First-principles data

At the r2SCAN+rVV10 level, TiAlRbO$_{4}$ [Pna2$_{1}$] shows an electron self-trapping energy of 1.13 eV, a depth of the electron polaron state below the conduction band minimum of 2.42 eV and a Ti-site electron polaron level below the conduction band edge of 2.42 eV. According to r2SCAN, β-MgMoO4 [C2/m] has an electron self-trapping energy of 0.89 eV, a depth of the electron polaron state below the conduction band minimum of 2.02 eV and a Mo-site electron polaron level below the conduction band edge of 2.02 eV. At the r2SCAN level, AlInCs$_{2}$F$_{6}$ [Fm-3m] shows an electron self-trapping energy of 1.14 eV and a depth of the electron polaron state below the conduction band minimum of 2.54 eV. At the r2SCAN level, Y$_{3}$TlO$_{6}$ [R-3] shows an electron self-trapping energy of 0.61 eV, a depth of the electron polaron state below the conduction band minimum of 1.80 eV and an E$_{ST}$ (electron localised on a metal or metalloid) of 0.61 eV. According to r2SCAN, Ba$_{7}$I$_{2}$F$_{12}$ [P-6] has an electron self-trapping energy of 0.18 eV and a depth of the electron polaron state below the conduction band minimum of 1.39 eV. At the r2SCAN level, Mg4Nb2O9 [P-3c1] shows an electron self-trapping energy of 0.58 eV, a depth of the electron polaron state below the conduction band minimum of 1.68 eV and a Nb-site electron polaron level below the conduction band edge of 1.68 eV. According to r2SCAN, Hg2Ta2O7 [Fd-3m] (remark: no self-trapped carrier was found) has an electron self-trapping energy of 0.00 eV. According to r2SCAN, Ti$_{4}$Rb$_{5}$O$_{6}$F$_{9}$ [Cm] has an electron self-trapping energy of 1.18 eV, a depth of the electron polaron state below the conduction band minimum of 2.32 eV and an E$_{ST}$ (electron localised on a metal or metalloid) of 1.18 eV.